crystal	symmetry	case	functional	remark	strain energy per atom [meV per atom]
Cd4MgO5	I4/m, no. 87	under uniaxial strain of +2% in the [100] direction, other dimensions fixed	PBEsol	doubtful: two programs disagree under PBEsol	2.848